First-principles data

DFT (r2SCAN) run on amorphous InGaZnO4, In atom (bonded to 6 O; 3.66 Å from the defect) at interstitial H (charge +1; as a hydroxyl; nearest metals Ga at 2.4 Å, In at 2.5 Å, In at 2.7 Å, In at 2.9 Å and In at 3.0 Å) (remark: such values missed their lab check, which had only other elements; a learned potential made the glass) finished: QCC C_Q for In-115 = 166 MHz, quadrupolar asymmetry = 0.35
HSE06 ΔSCF on r2SCAN+rVV10 geometries run on dehydrated a-SiO2 (strained, exposed Si sites, 1.4 free OH nm⁻²), Hf atom (in Br3Hf; bonded to 3 Br, and to 2 O of the surface) of reacted HfBr4 (split into Br3Hf (on O and Si) and Br (on Si)), coverage 0.69 × 10¹⁴ cm⁻² (remark: not checked against measurements; one small patch, and a learned potential made the glass; the surface is metastable, as it has a lower form; other products may be lower; less sure for a transition metal in a compound) finished: Hf 4f7/2 binding energy shift relative to Hf bonded to 4 Br in gas-phase HfBr4 = -1.06 eV
DFT (r2SCAN) run on elemental silicon [Fd-3m], Si-site Rh impurity at the 90-degree Shockley partial dislocation, Burgers vector 1/6⟨112⟩, line along ⟨110⟩, glide plane (111), core structure: glide set, with the double-period reconstruction, one defect per 15.4 Å of line (remark: this method missed its lab check) finished: defect–dislocation binding energy at EF = EV + 0.07 eV, positive for attraction = 0.28 eV, defect–dislocation binding energy at EF = EV + 0.59 eV, positive for attraction = 1.09 eV
DD-r2SCAN run on monoclinic HfO2 [P21/c], interstitial B, net spin 0 μB at charge +3 and 1 μB at charge +2, in a metastable form at charge +2 (remark: one charge is never the lowest (negative U); from an extrapolated curve; such values missed their lab check) finished: reorganization energy in charge state +2, from the optimized geometry of charge state +3 = 1.02 eV, mean number of phonons emitted (Huang–Rhys factor) on relaxing in charge state +2 from the charge +3 geometry = 31
harmonic transition-state theory on RPBE//rev-vdW-DF2 run on dissociation of adsorbed CHC to adsorbed CH and C on the Ru(0001) surface with atomic oxygen preadsorbed at a coverage of 3.9 nm⁻², A = 1.02 nm² finished: log10 of the forward rate coefficient in s⁻¹ at 200 °C = 0.0, log10 of the forward rate coefficient in s⁻¹ at 300 °C = 2.3, log10 of the forward rate coefficient in s⁻¹ at 400 °C = 3.8, 300 °C reverse rate constant per site at unit coverages, log10(k/s⁻¹) = 5.0
DFT (r2SCAN) run on Al substituting for Ru at the Σ7 (321)[-111] symmetric tilt grain boundary in CsCl-type RuAl, 1.0 solute atoms per nm² finished: min. Al-Al interatomic distance, d_min = 2.55 Å, d_min(Al-Ru) = 2.59 Å, QTAIM (Bader) atomic charge of the Al solute = 1.25 e, grain boundary expansion relative to the clean boundary, measured along the boundary normal = 0.02 Å
r2SCAN+rVV10 run on free-standing (001) slab of polar orthorhombic (Pca21) ZrO2 with 12 cation layers, Ps along c, 1 × (F⁻ adsorbed on the + face, F replacing O on the − face) per cell of area 27 Å² (remark: the same calculation in HSE06 missed its lab check; the k-mesh can miss a band edge) finished: E_vac − E_VBM(bulk) at the positive polar surface = 6.73 eV, IP (bulk VBM, P⁻ surface) = 7.37 eV
harmonic transition-state theory on optB88-vdW//rev-vdW-DF2 run on SiCl2CH3* → CH3* + SiCl2* on Ni(111) (remark: the same calculation in rev-vdW-DF2 missed its lab check on barriers) finished: log10 of the forward rate coefficient in s⁻¹ at 200 °C = 4.2, log10 of the forward rate coefficient in s⁻¹ at 300 °C = 5.6, log10 of the forward rate coefficient in s⁻¹ at 400 °C = 6.6, 300 °C reverse rate constant per site at unit coverages, log10(k/s⁻¹) = 7.0